Computed values

With DFT-PBEsol, we obtain for gold (space group #225) (biaxially strained by +1.5% in the (111) plane, cell otherwise fixed) an electronic density of states near the Fermi level (within about 0.2 eV) of 0.291 states/eV per atom, an average electron speed at the Fermi level of 13.26 10⁵ m/s and an average in-plane stress (tensile positive) of 4.763 GPa.